Simulation summary

beta-CuRbC$_2$
functional: r2SCAN
mean on site force constant (Rb): 27 N/m
mean on site force constant (Cu): 197 N/m
mean on site force constant (C): 553 N/m

ScGeMoO$_6$ (space group P4$_2$nm)
functional: r²SCAN+U
mean on site force constant (Sc): 251 N/m
mean on site force constant (Ge): 357 N/m
mean on site force constant (Mo): 489 N/m
mean on site force constant (O): 235 N/m

SrAu2F8 (space group I422)
functional: r2SCAN
mean on site force constant (Sr): 112 N/m
mean on site force constant (Au): 578 N/m
mean on site force constant (F): 145 N/m

1T-zirconium disulphide (space group P$\bar{3}$m1)
functional: r²SCAN+rVV10
mean on site force constant (Zr): 175 N/m
mean on site force constant (S): 128 N/m

CrCaB$_3$O$_7$ (space group Cmme)
functional: r²SCAN+U
mean on site force constant (Ca): 83 N/m
mean on site force constant (Cr): 430 N/m
mean on site force constant (B): 497 N/m
mean on site force constant (O): 375 N/m

Hf(SO4)2 (space group Pnma)
functional: r2SCAN
mean on site force constant (Hf): 361 N/m
mean on site force constant (S): 1259 N/m
mean on site force constant (O): 389 N/m

Ta$_3$GdO$_9$ (space group C2/m)
functional: r2SCAN
mean on site force constant (Gd): 179 N/m
mean on site force constant (Ta): 485 N/m
mean on site force constant (O): 237 N/m

SrMg2As2 (space group P-3m1)
functional: r²SCAN+rVV10
mean on site force constant (Sr): 72 N/m
mean on site force constant (Mg): 88 N/m
mean on site force constant (As): 111 N/m